Simulation summary

We ran harmonic transition-state theory on r²SCAN+rVV10//rev-vdW-DF2 on the reaction cyclo[C(CH$_2$CH$_3$)(SiI$_2$)CHCHCHCH]* → cyclo[C(CH$_2$CH$_3$)(SiI)CHCHCHCH]* + I* on Ni/Si-terminated NiSi(010) (axes b < a < c) (remark: the same calculation in rev-vdW-DF2 missed its lab check on barriers) and found that its log10 k$_{fwd}$ (s⁻¹) at 200 °C is 9.2, its log10 k$_{fwd}$ (s⁻¹) at 300 °C is 9.7, its log10 k$_{fwd}$ (s⁻¹) at 400 °C is 10.2 and its log10 of the reverse reaction rate per site in s⁻¹ at unit coverages and 300 °C is 5.5.
When the Rh(acac)3* → Rh(CH$_3$C(O)CHC(CH$_2$)O)(acac)2* + H* step on rhodium (111) bearing 15.9 adsorbed Zn atoms per nm² (1.57 nm² cell, acac: acetylacetonate) is calculated with harmonic transition-state theory on RPBE//rev-vdW-DF2 (remark: may be too fast, as any rise to the separated fragments isn't counted; the reactant is unbound in this method, so this means little), the log10 k$_{fwd}$ (s⁻¹) at 200 °C is -20.6, the log10 k$_{fwd}$ (s⁻¹) at 300 °C is -15.0 and the log10 k$_{fwd}$ (s⁻¹) at 400 °C is -11.0.
We ran harmonic transition-state theory on rev-vdW-DF2 on Si$_2$H$_6$* decomposition to 2 SiH$_3$* on the acetylacetonate-covered Ir(111) surface (3.1 ligands/nm²) (1.61 nm² cell, acac: acetylacetonate) (remark: this method missed its lab check on clean surfaces' barriers; it may split as it lands; the layer has a lower arrangement that the search missed; the layer rearranges into a higher form than its reference, and a lower one may exist; the search may have missed a lower arrangement of the layer; the path may rise further; only an estimate, as no saddle converged) and found that its log10 k$_{fwd}$ (s⁻¹) at 200 °C is 5.2, its log10 k$_{fwd}$ (s⁻¹) at 300 °C is 6.2 and its log10 k$_{fwd}$ (s⁻¹) at 400 °C is 6.9.
When the reaction Ru(C6H6)(tmm)* → Ru(C6H6)* + tmm* on Ru(0001) precovered with 10.1 H per nm² (1.59 nm² cell, tmm: trimethylenemethane) is calculated with harmonic transition-state theory on rev-vdW-DF2 (remark: this method missed its lab check on clean surfaces' barriers; the barrier may be too high, as the path starts above the reactants' lowest state; the search may have missed a lower arrangement of the layer; the path may rise further; only an estimate, as no saddle converged; may be too fast, as any rise to the separated fragments isn't counted), the log10 k$_{fwd}$ (s⁻¹) at 200 °C is 4.4, the log10 k$_{fwd}$ (s⁻¹) at 300 °C is 5.8 and the log10 k$_{fwd}$ (s⁻¹) at 400 °C is 6.9.
When the reaction CH3N(CH)NH2* → CH3NCH* + NH2* on W(110) is calculated with harmonic transition-state theory on RPBE//rev-vdW-DF2, the log10 k$_{fwd}$ (s⁻¹) at 200 °C is 10.9, the log10 k$_{fwd}$ (s⁻¹) at 300 °C is 11.4, the log10 k$_{fwd}$ (s⁻¹) at 400 °C is 11.7 and the log10 of the reverse reaction rate per site in s⁻¹ at unit coverages and 300 °C is -11.1.
When the reaction CuI* → Cu* + I* on Al-terminated θ-CuAl2(001) precovered with 19.2 H per nm² (surface cell area 1.46 nm²) is calculated with harmonic transition-state theory on rev-vdW-DF2 (remark: this method missed its lab check on clean surfaces' barriers; the layer rearranges into a higher form than its reference, and a lower one may exist; no saddle was found on the path), the log10 k$_{fwd}$ (s⁻¹) at 200 °C is 5.9, the log10 k$_{fwd}$ (s⁻¹) at 300 °C is 7.2, the log10 k$_{fwd}$ (s⁻¹) at 400 °C is 8.1, the log10 of the reverse reaction rate per site in s⁻¹ at unit coverages and 300 °C is 7.6 and the log10 of the reactive sticking coefficient at 300 °C, neglecting site blocking by the layer is 0.0.
When the reaction HfCp2NCl* + H* → HfCp2N* + HCl* on Hf/N-terminated HfN(100) is calculated with harmonic transition-state theory on r²SCAN+rVV10//rev-vdW-DF2 (remark: the same calculation in rev-vdW-DF2 missed its lab check on barriers; a much lower path may exist; only an estimate, as no saddle converged; a reactant or product has no intact minimum), the lg(k$_f$/s⁻¹) at 200 °C, site-normalised, unit coverages is -25.5, the lg(k$_f$/s⁻¹) at 300 °C, site-normalised, unit coverages is -18.7 and the lg(k$_f$/s⁻¹) at 400 °C, site-normalised, unit coverages is -13.9.
We ran harmonic transition-state theory on RPBE//rev-vdW-DF2 on the reaction Si2Cl6* → 2 SiCl3* on Si-terminated PtSi(011) (axes b < a < c) precovered with 3.8 CH3 per nm² (1.58 nm² cell) (remark: the path may rise further; only an estimate, as no saddle converged; may be too fast, as any rise to the separated fragments isn't counted; further bonds break past the saddle; the reactant is unbound in this method, so this means little) and found that its log10 k$_{fwd}$ (s⁻¹) at 200 °C is -0.5, its log10 k$_{fwd}$ (s⁻¹) at 300 °C is 1.6 and its log10 k$_{fwd}$ (s⁻¹) at 400 °C is 3.1.
We ran harmonic transition-state theory on rev-vdW-DF2 on the elementary step Ti(CH$_3$)Cl$_3$* + SiH$_3$* → Ti(CH$_3$)Cl$_2$* + SiH$_3$Cl* on Si/Ti-terminated Ti$_5$Si$_3$(0001) (remark: this method missed its lab check on barriers; the program warned about an electronic state; a lower minimum lies just before the saddle; no saddle was found on the path) and found that its lg(k$_f$/s⁻¹) at 200 °C, site-normalised, unit coverages is 2.2, its lg(k$_f$/s⁻¹) at 300 °C, site-normalised, unit coverages is 4.3 and its lg(k$_f$/s⁻¹) at 400 °C, site-normalised, unit coverages is 5.9.
We ran harmonic transition-state theory on RPBE//rev-vdW-DF2 on cleavage of AlF$_2$* into AlF* + F* on a D0₂₃ ZrAl$_3$(110) slab terminated by Al and found that its log10 k$_{fwd}$ (s⁻¹) at 200 °C is 7.7, its log10 k$_{fwd}$ (s⁻¹) at 300 °C is 8.7, its log10 k$_{fwd}$ (s⁻¹) at 400 °C is 9.4 and its log10 of the reverse reaction rate per site in s⁻¹ at unit coverages and 300 °C is 10.9.
When the reaction Mo(CH3C(O)CC(CH3)O)(acac)* → Mo(acac)* + CH3C(O)CC(CH3)O* on Mo(110) precovered with 11.4 O per nm² (1.75 nm² cell, acac: acetylacetonate) is calculated with harmonic transition-state theory on rev-vdW-DF2 (remark: this method missed its lab check on clean surfaces' barriers; the layer rearranges into a higher form than its reference, and a lower one may exist; an adsorbed state may be short-lived; the layer has a lower arrangement that the search missed; the barrier may be too low, as DFT didn't follow the whole path), the log10 k$_{fwd}$ (s⁻¹) at 200 °C is -0.9, the log10 k$_{fwd}$ (s⁻¹) at 300 °C is 1.5 and the log10 k$_{fwd}$ (s⁻¹) at 400 °C is 3.3.
When the reaction Ir(cyclo[C(CHCH3)CHCHCHCH])(cod)* → Ir(cod)* + cyclo[C(CHCH3)CHCHCHCH]* on Al/Ir-terminated IrAl(110) (cod: 1,5-cyclooctadiene) is calculated with harmonic transition-state theory on optB88-vdW//rev-vdW-DF2 (remark: the same calculation in rev-vdW-DF2 missed its lab check on barriers; an adsorbate's ring lies on the surface, and has nearly left its metal), the log10 k$_{fwd}$ (s⁻¹) at 200 °C is 12.9, the log10 k$_{fwd}$ (s⁻¹) at 300 °C is 13.0 and the log10 k$_{fwd}$ (s⁻¹) at 400 °C is 13.1.